Calculated properties

When Sr4AuGa3 [Pmm2] is calculated with r²SCAN, the absorption of a small sphere in water (400 to 700 nm) is 28 μm²/μm³ and the absorption of a small sphere in water (700 to 1350 nm) is 8.9 μm²/μm³.
When AlCu₅Y₁₂ [Immm, no. 71] is calculated with r²SCAN, the absorption of a small sphere in water (400 to 700 nm) is 24 μm²/μm³ and the absorption of a small sphere in water (700 to 1350 nm) is 5.4 μm²/μm³.
When Cr₃Ti₂Si [P6₃/mmc, no. 194] is calculated with r²SCAN, the absorption of a small sphere in water (400 to 700 nm) is 11 μm²/μm³ and the absorption of a small sphere in water (700 to 1350 nm) is 3.4 μm²/μm³.
When Al₂NiCr [P4/mmm, no. 123] is calculated with r²SCAN, the absorption of a small sphere in water (400 to 700 nm) is 14 μm²/μm³ and the absorption of a small sphere in water (700 to 1350 nm) is 5.2 μm²/μm³.
When AlGaIrRh [F4̄3m, no. 216] is calculated with r²SCAN, the absorption of a small sphere in water (400 to 700 nm) is 15 μm²/μm³ and the absorption of a small sphere in water (700 to 1350 nm) is 7.0 μm²/μm³.
When CuSc2Se4 [Fd-3m] is calculated with r²SCAN, the absorption of a small sphere in water (400 to 700 nm) is 8.8 μm²/μm³ and the absorption of a small sphere in water (700 to 1350 nm) is 16 μm²/μm³.
When AgSnTe2 [R-3m] is calculated with r2SCAN+rVV10, the absorption of a small sphere in water (400 to 700 nm) is 7.8 μm²/μm³ and the absorption of a small sphere in water (700 to 1350 nm) is 4.7 μm²/μm³.
We ran r²SCAN on Cu₂PdZr [Cmcm, no. 63] and found that its absorption of a small sphere in water (400 to 700 nm) is 12 μm²/μm³ and its absorption of a small sphere in water (700 to 1350 nm) is 4.3 μm²/μm³.
When Bi2Sn5S8 [P-3m1] is calculated with r2SCAN+rVV10, the absorption of a small sphere in water (400 to 700 nm) is 7.7 μm²/μm³ and the absorption of a small sphere in water (700 to 1350 nm) is 2.2 μm²/μm³.
When MgPtZn4 [P6/mmm] is calculated with r²SCAN, the absorption of a small sphere in water (400 to 700 nm) is 14 μm²/μm³ and the absorption of a small sphere in water (700 to 1350 nm) is 3.6 μm²/μm³.
We ran r²SCAN on Ni₂Zr₃ [Immm, no. 71] and found that its absorption of a small sphere in water (400 to 700 nm) is 15 μm²/μm³ and its absorption of a small sphere in water (700 to 1350 nm) is 4.1 μm²/μm³.
When PdIrTi₂ [P4/mmm, no. 123] is calculated with r²SCAN, the absorption of a small sphere in water (400 to 700 nm) is 12 μm²/μm³ and the absorption of a small sphere in water (700 to 1350 nm) is 4.7 μm²/μm³.